* Pt overlayer on Pd(111) (−1% applied strain): VASP (RPBE) mean d-band energy -1.93 eV, min. ΔEex with the 2nd layer 0.02 eV, deviation of OH above the scaling line 0.31 eV, oxygen reduction overpotential 0.550 V, overpotential for H₂ evolution 0.21 V
* Pd/Ir(111): our DFT code (PBE) mean d-band energy -2.28 eV, min. ΔEex with the 2nd layer 0.58 eV, deviation of OH above the scaling line 0.02 eV, oxygen reduction overpotential 0.857 V